Calculated properties

crystal; symmetry; system; functional; remark; result
CdSiN₂; Pna2₁; nitrogen-site carbon (C_N) (site 2 of 2), 1 out of 16; r2SCAN+rVV10; -; energy of substitution 3.57 eV
Sc₆MnAs₂; P-62m; (10-10) surface plane, 12.5 Å slab; HISS; -; D(E) averaged from about 0.2 eV below to about 0.2 eV above EF 0.545 states/eV per atom
MgRh₂Ni; I-4m2; neutral missing rhodium atom (V_Rh) (site 2 of 2), 32-atom supercell, referenced to the pure elements; MACE-MPA-0 (machine-learned potential); -; E_f 1.28 eV
Ag₃AsS₄ (silver thioarsenate); Pmn2₁; sulfur-site selenium (Se_S) (site 1 of 3), 1 out of 16; r2SCAN; -; energy of substitution 0.16 eV
LiCrP₂O₇ (lithium chromium pyrophosphate); P2₁; -; SOGGA; -; "computed widest DOS gap near the Fermi level EF 1.566 eV; computed gap between the highest occupied and lowest unoccupied levels 1.566 eV"
Ta₂S₃; P2₁/m; (110) surface plane, 5.7 Å slab; HSE06; -; computed E_gap 0.30 eV
BaPd4B; Pnma; (001) surface, 6.0 Å film; PBEsol; -; D(E) averaged from about 0.2 eV below to about 0.2 eV above EF 0.319 states/eV per atom
TaSn₃S₈; P2/m; neutral missing sulfur atom (V_S) (site 2 of 4), 24-atom supercell, referenced to the pure elements; r2SCAN+rVV10; doubtful: it includes the strain energy of another functional's geometry; E_f 2.02 eV
ζ-Cu₁₀Sn₃; P6₃/m; -; rev-vdW-DF2; -; D(E) averaged from about 0.4 eV below to about 0.4 eV above EF 0.229 states/eV per atom
Gd2TaNbO8; P2; -; PBEsol; -; E_form -3.30 eV per atom
Ba₃GaO₅; I4/mcm; -; r2SCAN; -; "lattice constant a 7.223 angstrom; lattice parameter c 11.86 angstrom"
Y₂ZnSi; C2/m; -; r2SCAN; -; "D(E) averaged from about 0.4 eV below to about 0.4 eV above EF 0.460 states/eV per atom; modulus of rigidity (Hill average) 35.96 GPa; Young's modulus (Voigt–Reuss–Hill average) 92.71 GPa; Poisson's ratio νH in the Hill approximation 0.289; longitudinal wave velocity of the polycrystalline aggregate 4.852 km/s; aggregate shear-wave velocity VS 2.644 km/s"